Calculated properties

Calculations on monoclinic Na4SiGeO6 in Cm, No. 8 (superlattice period 1 + 1) with MACE-MPA-0 (machine-learned potential) yield a Debye characteristic temperature from elastic data of 450.9 K.
With Stillinger-Weber (force field), we obtain for Cd3ZnS2Te2 in Pm a Debye characteristic temperature from elastic data of 240.3 K.
Calculations on Th2N2BrCl in P4mm (1 + 1 superlattice) with PET-MAD-S 1.6 (machine-learned potential) yield a Debye characteristic temperature from elastic data of 267.8 K.
Calculations on Al2AsP in P3m1 (3 + 3 superlattice) with SevenNet-0 (machine-learned potential) yield a Debye characteristic temperature from elastic data of 407.2 K.